{"compound": "pristine TiN(100)", "system": "reaction Mo(CO)6 → Mo(CO)5* + CO* at a full inhibitor layer of benzenethiol (bound by PhSH → C6H5S* + ½ H2; 2.8 per nm²), less one molecule per cell,, 1.78 nm² cell", "method": "r²SCAN+rVV10", "remark": "not checked against measurements; its electronic state is in doubt; the inhibitors move aside, over an unknown barrier", "surface reaction barrier starting from the adsorbed state [eV]": 0.95}
{"compound": "bare Ru(0001) surface", "system": "reaction RuO4 → RuO4* (between the inhibitors) at a full inhibitor layer of butanoic acid (bound by nPrCOOH → C4H7O2* + ½ H2; 6.3 per nm²), 1.57 nm² cell", "method": "r²SCAN+rVV10", "remark": "not checked against measurements; the inhibitors move aside, over an unknown barrier", "reaction energy from the separated reactants to the adsorbed products [eV]": -3.04}